## V_Si near the interface of SiO2 on polar 4H-SiC surfaces (interface model 3), 0.6 Å into the 4H-SiC from interface 1, the Si face, (0001), of 4H-SiC against SiO2, at a site bonded to 3 C + 1 O
TASK results
remark: one site in one model; includes a wider rearrangement of the stack; the same calculation in HSE06 missed its lab check
effective electron correlation energy, U_eff, of the defect in charge state -2: 1.18 eV
effective electron correlation energy, U_eff, of the defect in charge state -3: 0.69 eV